Simulation summary

Compound, Case, Theory, Remark, Vertical displacement of MgF4 at 7.95 fs [Å], Vertical displacement of MgF4 at 15.8 fs [Å], Vertical displacement of MgF4 at 24.54 fs [Å], Vertical displacement of MgF4 at 34.27 fs [Å], Vertical displacement of MgF4 at 44.66 fs [Å], Vertical displacement of MgF4 at 57.92 fs [Å]
"F-modified MgO(100) (O → 2 F, 11.4 per nm²), initially bare", "recoil ejection of MgF4 from the surface, outward-normal kick to the whole MgF4 group incl. shared ligands, 1 Mg-F and 7 F-Mg bonds to the surface, Mg 0.45 Å below the highest atom, 1.41 nm² cell, 0 K, single trajectory at 23.88 eV recoil", r²SCAN molecular dynamics, the fragment may still share charge with the slab where its flight was stopped, 0.530, 1.02, 1.51, 2.02, 2.50, 3.07